Computed values

Crystal; Functional; Shortest bond from adsorbate C to surface Ru [Å]; Longest C-C bond length within the adsorbate [Å]
CCHCHCHC(C)CHC_ads on ruthenium (10-11); rev-vdW-DF2; 2.03; 1.50